Compound, Space group, Case, Method, Seebeck coefficient with 10¹⁹ holes per cm³ at 300 K by AMSET [μV/K], Peak power factor with holes at 300 K by AMSET [μW/(cm K²)], Peak power factor with holes at 300 K by AMSET along the best axis [μW/(cm K²)], Ratio of the best axis's peak power factor with holes at 300 K by AMSET to the worst axis's at that doping, Peak figure of merit with holes at 300 K for an assumed lattice
trigonal Ag2KCsTe2, #164, "temperature: 300, bands: hse06, carriers: holes, doping: 19", "AMSET without the carriers' screening of phonons (r2SCAN's bands fitted to HSE06's, with spin-orbit coupling)", 183, 3.4, 5.0, 48.7, 0.09